Simulation summary

We ran r2SCAN+rVV10 on LaCePt8In2 (P-4m2) and found that its density of states within about 0.4 eV of the Fermi energy is 0.906 states/eV per atom and its enthalpy of mixing ΔH$_{mix}$ from the F-43m end members CePt$_{4}$In and LaPt$_{4}$In is 2.854 meV/atom.
When the (001) SnBa$_{2}$Te$_{3}$ surface (C2/c, monoclinic) (d$_{slab}$ = 9.0 Å) is calculated with HISS, the electron affinity χ is 1.91 eV.
When CuZr$_{6}$As$_{2}$ (P-62m, hexagonal) is calculated with PET-OMAD-S (machine-learned potential), the shear modulus (VRH average) is 57.13 GPa, the E$_{VRH}$ is 147.3 GPa, the elastic stiffness c11 is 194.8 GPa, the elastic stiffness c12 is 78.97 GPa, the elastic stiffness c13 is 86.91 GPa and the elastic stiffness c33 is 155.5 GPa.
We ran HISS+SOC on the (10-10) surface of Y2Pt4InGa (P-3m1) (11.5 Å film) (remark: doubtful: it includes the strain energy of another functional's geometry) and found that its specific surface energy is 1.81 J/m².
We ran MACE-MPA-0 (machine-learned potential) on VW2CN2 (P-6m2) and found that its volume per atom is 9.6 Å³ per atom.
When Cu$_{5}$Pt$_{3}$ (R-3m, rhombohedral) is calculated with HSE12s, the density of states within about 0.4 eV of the Fermi energy is 0.326 states/eV per atom.
When RhIrGe$_{4}$ (I4$_{1}$/amd, tetragonal) is calculated with DFT-r2SCAN, the cell length a is 5.889 Å, the cell length c is 11.86 Å, the crystal density is 9.460 g/cm³, the mean nearest-neighbour (NN) spacing is 2.553 Å and the smallest interatomic separation is 2.551 Å.
When the (010) Pd$_{2}$Ta surface (Immm, orthorhombic) (d$_{slab}$ = 7.7 Å) is calculated with HISS (remark: doubtful: it includes the strain energy of another functional's geometry), the specific surface energy is 2.64 J/m².